DFT results

According to scattering in proportion to the density of states in r2SCAN with spin-orbit coupling, B20 RuSi (temperature: 600, doping: 21) has a Seebeck coefficient with 10²¹ electrons per cm³ at 600 K, with scattering in proportion to the density of states of -218 μV/K and a Seebeck coefficient with 10²¹ holes per cm³ at 600 K, with scattering in proportion to the density of states of 173.2 μV/K.
According to Boltzmann transport with scattering in proportion to the density of states (r2SCAN's bands fitted to HSE06's, with spin-orbit coupling), zinc-blende GeSi in F-43m has a Seebeck coefficient with 10²¹ electrons per cm³ at 600 K, with scattering in proportion to the density of states of -38 μV/K and a Seebeck coefficient with 10²¹ holes per cm³ at 600 K, with scattering in proportion to the density of states of 35 μV/K.